DFT results

compound & case & theory & remark & shortest Ti–N bond [Å] & longest Ti–N bond length [Å] & distance from surface Ti to the bonded F atom of the adsorbate [Å] \\
\hline
TiN(111) with a full NH adlayer extending the nitrogen sublattice & surface Ti atom (bonded to 3 N, and to F of the adsorbate; 0.7 Å above the adsorbate-free surface's top heavy atom) beside reacted NF3 (split into F2HN (with H from the slab, with no bond to the surface) and F (on Ti)), areal coverage of 1.08 per square nanometer & r²SCAN+rVV10 & an idealized termination; other products may be lower & 1.85 & 1.93 & 1.79 \\